Computed values

Compound, Case, Functional, Remark, ¹⁷O quadrupole coupling constant (C_Q) [MHz]
amorphous Ga-Zn-O with Ga:Zn = 1:5, "O atom (bonded to 1 Ga and 3 Zn; 3.87 Å from the defect) at an O vacancy (charge 0; the missing O was bonded to 1 Ga and 3 Zn; nearest metals Ga at 1.5 Å, Zn at 1.6 Å, Zn at 2.7 Å, Zn at 2.8 Å and Zn at 3.1 Å)", HSE06 on r2SCAN geometries, such values missed their lab check; a learned potential made the glass, 2.91
non-crystalline In–Ga–Zn oxide with [In]:[Ga]:[Zn] = 2:1:2, "O atom (bonded to 2 In and 2 Zn; 3.66 Å from the defect) at interstitial H (charge -1; as a hydroxyl; nearest metals Zn at 2.4 Å, Zn at 2.5 Å, In at 2.7 Å, In at 2.9 Å and In at 3.0 Å)", HSE06 on r2SCAN geometries, "such values missed their lab check; a learned potential made the glass; it may ionize in a larger cell; metals trap two of the electrons, and in HSE06 such forms are almost never as stable as charge +1; includes a lasting rearrangement of the glass", 2.64